First-principles data

At the HSE06 on r2SCAN geometries level, an In atom (bonded to 5 O; 3.55 Å from the defect) at interstitial H (charge -1; as a hydroxyl; nearest metals Zn at 2.3 Å, Ga at 2.3 Å, In at 2.6 Å, Ga at 2.7 Å and Ga at 3.2 Å) in amorphous InGaZnO4 (remark: such values missed their lab check, which had only other elements; a learned potential made the glass; it may ionize in a larger cell; metals trap two of the electrons, and in HSE06 such forms are almost never as stable as charge +1; includes a lasting rearrangement of the glass) shows a ¹¹⁵In NMR quadrupolar coupling parameter C_Q of 267 MHz.
According to HSE06-D3(BJ)//r2SCAN+rVV10, the reaction O-InMe2* + NH2 → O-InMe(CH2)* + NH3 (hydrogen abstraction by a radical; following O-H* + InMe3 → O-InMe2* + CH4; the grafted In is bonded to one O and one OH of the surface) on (101) surface of α-cristobalite SiO2 with 4.9 Q³ silanols per nm² (calculated in a cell of 1.63 square nanometers) (remark: not checked against measurements; no other adsorption site was searched) has an adsorption energy E_ads of the reactant (negative = exothermic) of -0.22 eV.
At the r2SCAN+rVV10 level, Cu_6 on Cl-terminated Si(100)-(2×1), one Cl per dimer atom (lowest-energy structure found, unreacted with the surface) (remark: this method missed its lab check; an atom lies within the surface; a larger cell may hold a lower, longer shape; rests on an intact structure that is metastable against reacting with the surface) shows a per-atom dissociation energy of the supported cluster into isolated adatoms of 0.65 eV, an adatom detachment energy (one atom, final state an isolated adatom) of 0.58 eV, an energy per atom above the bulk-metal reference of 1.27 eV, an E_bind per atom, free-atom reference (positive = stable) of 2.87 eV, an energy cost of dividing into two surface-bound clusters with 4 and 2 atoms of 0.83 eV and an energy cost of dividing into two surface-bound clusters with 3 and 3 atoms of 0.69 eV.
According to rev-vdW-DF2, tmm ligand loss from Ru(tmm)(CO)3* to give Ru(CO)3* and tmm* on Ru(0001) (tmm: trimethylenemethane) (remark: this method missed its lab check; DFT didn't follow the whole path) has an energy barrier for the surface reaction from the adsorbed initial state of 0.41 eV and an apparent activation barrier, referenced to the gas-phase reactant of -2.99 eV.
According to RPBE, the Mo adatom on bcc Mo(110) (ideal cut) (remark: not checked against measurements) has a formation energy relative to the bulk of 1.04 eV.
According to DD-PBE0, a peroxide-type STH defect (q = +2) in a-In2O3 (on atoms up to a few Å from a valence-band-edge O atom initially bound to In (2.06 Å), In (2.15 Å) and In (2.17 Å)) (remark: a learned potential made the glass; not checked against measurements, and a related check on crystals missed; one site in one model) has a (2+/0) defect level below the bottom of the conduction band of 1.18 eV and a (2+/0) defect level above the top of the valence band of 1.36 eV.
At the r2SCAN+rVV10 level, an inhibitor layer of hexafluoroacetylacetone (enol) (bound by Hhfac → C5HO2F6* + ½ H2) on clean (110) surface of tungsten (surface cell area 1.48 nm², 0.7 molecules nm⁻²) shows a vacuum level relative to the Fermi level, E_vac − E_F of 5.07 eV.
According to LDA, tetragonal (P42/nmc) Hf0.5Zr0.5O2:Ba with Ba at a cation-site fraction of 3.12% and compensating V_O at an O-site fraction of 1.56% (epitaxially strained to the (111) plane of the polar phase at +2% biaxial strain, in its own lowest-energy orientation, single Zr16Hf15BaO63 SQS) (remark: the same calculation in r2SCAN+rVV10 missed its lab check; the tetragonal cell is distorted, and is tetragonal only on average) has an ε_r^S (static, mean) of 28.6, a clamped out-of-plane static dielectric constant, with the fourfold axis tilted about 55° from the normal of 26.3, a smallest principal component of the clamped static dielectric tensor of 24.1, a median principal value of the static relative permittivity tensor, constant strain of 28.5 and a highest principal static relative permittivity at constant strain of 33.1.
According to rev-vdW-DF2, cyclo[C(CH)CCHCHCH]/PtSi(011), Si-terminated (axes b < a < c) has a sum of net atomic Bader charges over the adsorbate of -1.34 e, a ΔWF on adsorption, 1.58 nm² per adsorbate of -0.45 eV and a highest harmonic wavenumber of the adsorbate of 3141 1/cm.
At the HSE level, substitutional carbon on the oxygen site in monoclinic HfO2 (No. 14) (at the O site with 3 Hf neighbors (average distance 2.08 Å), spin moment 1 μB in the +3 charge state and 0 μB in the +2 charge state) (remark: it has rearranged away from the named sites; one charge is never the lowest (negative U); the spin is unsure; such values missed their lab check) shows a Franck–Condon relaxation energy in charge state +3 after a vertical transition from charge state +2 of 1.19 eV, a dimensionless Huang–Rhys coupling constant S for the defect relaxing in charge state +3 from its charge +2 geometry of 28, an effective phonon energy ħΩ in charge state +3, along the +3/+2 configuration coordinate of 38 meV, a Franck–Condon relaxation energy in charge state +2 after a vertical transition from charge state +3 of 1.11 eV, a dimensionless Huang–Rhys coupling constant S for the defect relaxing in charge state +2 from its charge +3 geometry of 27 and an effective phonon energy ħΩ in charge state +2, along the +3/+2 configuration coordinate of 35 meV.
According to PBE0-D3(BJ), the gas-phase reaction ZrCl3(OPh) → ZrCl3 + OPh (remark: not checked against measurements) has a BDE_298 of 401.1 kJ mol⁻¹ and a reaction entropy ΔS_r (298 K, 1 bar) of 160 J/(mol K).
According to ωB97M-V/SMD//B3LYP-D4, the aqueous cleavage of the In-Sb bond of In(OH)2(H2O)-SbH2 (a cluster model of InSb) by water (3 further explicit waters, in pure water, hydrolysis) (remark: this method missed its lab check; no saddle was found, so a constrained structure stands in for it; includes the metal's uptake of water; the metal may hold too few waters) has a relative electronic energy of TS2 (In-Sb scission, separated reactants as zero) of 29.4 kJ mol⁻¹.
At the HISS level, nitrogen incorporated in place of oxygen in an amorphous In-Zn-O network (In-to-Zn ratio of 5 to 1) (O site originally coordinated by three In atoms at 2.04, 2.07 and 2.11 Å) (remark: a learned potential made the glass; not checked against measurements, and a related check on crystals missed; one site in one model) shows an energy of the oxygen vacancy filling reaction with half a molecule of N2 (defect charge 0 unfilled and -1 filled, Fermi level at the conduction band minimum, negative if favoured) of 1.19 eV and an energy of the oxygen vacancy filling reaction with half a molecule of N2 (defect charge +2 unfilled and -1 filled, Fermi level at the conduction band minimum, negative if favoured) of 0.74 eV.